Within G0W0@ωB97X-D3(BJ)//ωB97X-D3(BJ), gaseous Rh(Me-amd)(C2H4) (name: (N,N'-dimethylacetamidinato)(ethylene)rhodium) (remark: not checked against measurements) is found to have a binding energy of occupied level 7 (counted from the highest, with levels of like energy grouped) of 11.5 eV, a binding energy of occupied level 8 (counted from the highest, with levels of like energy grouped) of 11.9 eV, a binding energy of occupied level 9 (counted from the highest, with levels of like energy grouped) of 12.3 eV, a binding energy of occupied level 10 (counted from the highest, with levels of like energy grouped) of 13.5 eV, a binding energy of occupied level 11 (counted from the highest, with levels of like energy grouped) of 14.1 eV and a binding energy of occupied level 12 (counted from the highest, with levels of like energy grouped) of 14.4 eV. gaseous SiH3(SMe) (name: (methanethiolato)silane) was studied in G0W0@ωB97X-D3(BJ)//ωB97X-D3(BJ), where its binding energy of occupied level 7 (counted from the highest, with levels of like energy grouped) equals 17.8 eV.